## Pt2Sb3 in P63/mmc
LDA results
remark: doubtful: it includes the strain energy of another functional's geometry
formation energy: -0.23 eV/atom

## Li7TaO6 in R3, #146, +3% strain applied along the [0001] axis
LDA results
average volume per atom: 8.9 Å^3/atom

## Pd3Ni3Mn2N2 in P4mm
r2SCAN results
calculated energy band gap: 0.00 eV

## SiGe in Pmma, +3% biaxial strain in the (010) plane
PBEsol results
energy relative to the unstrained structure: 20.97 meV/atom
average of the two in-plane principal stresses (tension taken as positive): 4.996 GPa

## WMoGe2Si2 in P4/mmm
MACE-MPA-0 (machine-learned potential) results
remark: without LO-TO splitting
top zone-centre optical mode: 378 1/cm

## Cr2IBr5, nanosheet, both in-plane lattice constants changed by -2%
PBEsol results
highest spin magnetic moment among all atomic sites: 2.732 μB
energy relative to the unstrained structure: 4.752 meV/atom
mean in-plane 2D stress (positive = tensile): -0.904 N/m

## BeVN2 in P63/mmc
PBEsol results
electronic density of states near the Fermi level (within about 0.2 eV): 0.442 states/eV per atom
spin polarization ratio near the Fermi energy: -21.46 %
highest spin magnetic moment among all atomic sites: 0.381 μB

## BiSbSeTe2 in Cm, #8
r²SCAN0 results
calculated minimum direct energy gap: 1.175 eV

## TiCrSb in P-62m
PET-OMat-S (machine-learned potential) results
formation energy: -0.10 eV/atom

## Cs2KInI6 in Fm-3m, #225, (001) plane strained biaxially by +1.2%
r2SCAN results
calculated energy band gap: 1.69 eV

## 15R-SiC in R3m
BLYP results
remark: doubtful: it includes the strain energy of another functional's geometry
formation energy: -0.26 eV/atom
observed: formation enthalpy = -65.6 kJ/mol (15R, 298 K)

## C, nanosheet, in-plane uniaxial ε = +2%, ⊥ shortest lattice translation
LCBOP (force field) results
lowest ω_opt(Γ) (< 0 if imaginary): 825.4 1/cm